We ran LDA on a neutral vacant Sn site (site 2 of 6) in Sn3Ge2 (Cm) (30-atom simulation cell, Ge-rich chemical potentials) (remark: doubtful: it includes the strain energy of another functional's geometry) and found that its defect formation enthalpy ΔH_f is 2.12 eV. When neutral antisite Ti on the W sublattice (site 2 of 2) in W2TiSi2C5 (R3m) (40-atom cell, chemical potentials of the pure elements) is calculated with r2SCAN, the defect formation enthalpy ΔH_f is -1.84 eV. We ran MACE-MPA-0 (machine-learned potential) on a neutral Au vacancy in Ca2AuCu (P4/mmm) (32-atom cell, from the pure elements) and found that its defect formation enthalpy ΔH_f is 1.64 eV. When a neutral La vacancy (12-fold site) in La2Zn2Al3 (P21/m) (28-atom cell, from the pure elements) is calculated with HSE06 (remark: doubtful: it includes the strain energy of another functional's geometry), the defect formation enthalpy ΔH_f is 4.19 eV. We ran BEEF-vdW on neutral antisite W on the Mo sublattice (site 2 of 3) in WMo3Se2Te6 (Cm) (24-atom cell, chemical potentials of the pure elements) (remark: doubtful: it includes the strain energy of another functional's geometry) and found that its defect formation enthalpy ΔH_f is 0.53 eV. We ran r2SCAN+rVV10 on a neutral vacant Co site (next to 8 Co) in Fe3Co5 (R-3m) (32-atom simulation cell, Fe-rich chemical potentials) and found that its defect formation enthalpy ΔH_f is 1.62 eV. We ran vdW-DF2 on a neutral C interstitial in Ba2AgCu (P-1) (32-atom cell, from the pure elements) (remark: doubtful: it includes the strain energy of another functional's geometry) and found that its defect formation enthalpy ΔH_f is 1.27 eV. We ran BEEF-vdW on neutral antisite Fe on the Al sublattice (next to 10 Fe) in Fe10GaAl5 (C2) (32-atom cell, chemical potentials of the pure elements) (remark: doubtful: it includes the strain energy of another functional's geometry) and found that its defect formation enthalpy ΔH_f is 1.12 eV. When a neutral vacant In site in InGa3AlN5 (Imm2) (50-atom cell, chemical potentials of the pure elements) is calculated with PBEsol (remark: doubtful: the run may have ended in a false, metastable or unconverged electronic or spin state), the defect formation enthalpy ΔH_f is 5.85 eV. When a neutral vacant Ge site (site 3 of 5) in Sn5Ge5Si6 (P3m1) (48-atom cell, chemical potentials of the pure elements) is calculated with PBEsol (remark: doubtful), the defect formation enthalpy ΔH_f is -0.50 eV. We ran r2SCAN on a neutral vacant Al site in PtAuAl4 (P4/mmm) (24-atom cell, chemical potentials of the pure elements) and found that its defect formation enthalpy ΔH_f is 2.04 eV. When neutral antisite S on the B sublattice in SrYBS4 (P2_1/m) (28-atom cell, chemical potentials of the pure elements) is calculated with r2SCAN, the defect formation enthalpy ΔH_f is 3.99 eV. When a neutral vacant Ni site in Sc2NiGa (P4/mmm) (32-atom cell, chemical potentials of the pure elements) is calculated with PBEsol, the defect formation enthalpy ΔH_f is 1.37 eV. We ran r2SCAN on a neutral O interstitial in La2CoCuO6 (R-3) (40-atom cell, from the pure elements) (remark: doubtful: the cells may be in different spin or electronic states, so their differences needn't come from the stated change) and found that its defect formation enthalpy ΔH_f is 1.72 eV. When a neutral vacant C site in Zr2AuC (P6_3/mmc) (32-atom cell, chemical potentials of the pure elements) is calculated with optB88-vdW (remark: doubtful: it includes the strain energy of another functional's geometry), the defect formation enthalpy ΔH_f is 2.63 eV. When neutral antisite Au on the Cu sublattice (next to 1 Al, 8 Au and 5 Cu) in Au5Cu4Al (P4/mmm) (40-atom cell, chemical potentials of the pure elements) is calculated with PET-MAD-S 1.6 (machine-learned potential), the defect formation enthalpy ΔH_f is 0.29 eV. We ran r2SCAN on a neutral H interstitial defect in SnGe7Si4 (Pm) (24-atom cell, chemical potentials of the pure elements) (remark: doubtful) and found that its defect formation enthalpy ΔH_f is 1.53 eV. We ran optB88-vdW on neutral antisite Mg on the Au sublattice in Mg4Au2Sn (R-3m) (28-atom cell, chemical potentials of the pure elements) (remark: doubtful: it includes the strain energy of another functional's geometry) and found that its defect formation enthalpy ΔH_f is 1.76 eV. When neutral antisite Nb on the Co sublattice in Nb3Co (Pm-3n) (32-atom simulation cell, Nb-rich chemical potentials) is calculated with PBEsol, the defect formation enthalpy ΔH_f is 0.61 eV. We ran PBEsol on a neutral vacant Rb site in Rb2TaSCl5 (I4mm) (36-atom cell, chemical potentials of the pure elements) and found that its defect formation enthalpy ΔH_f is 4.74 eV. We ran LDA on a neutral Ti vacancy (site 3 of 3) in Ti5Ta3C4 (R3m) (24-atom cell, from the pure elements) (remark: doubtful: it includes the strain energy of another functional's geometry) and found that its defect formation enthalpy ΔH_f is 5.05 eV. We ran PBEsol on a neutral Sb interstitial in Ca3Cu2Mn2Sb4 (P-3m1) (33-atom cell, from the pure elements) (remark: doubtful) and found that its defect formation enthalpy ΔH_f is 0.36 eV. We ran r2SCAN+rVV10 on a neutral vacant vanadium site in Ta5VCN5 (P3m1) (48-atom cell, chemical potentials of the pure elements) and found that its defect formation enthalpy ΔH_f is 4.10 eV. When a neutral vacant Se site (next to 3 Ge and 3 Sn) in Sn3Ge5Se2Te6 (Cm) (48-atom cell, chemical potentials of the pure elements) is calculated with N12 (remark: doubtful: it includes the strain energy of another functional's geometry), the defect formation enthalpy ΔH_f is 2.04 eV.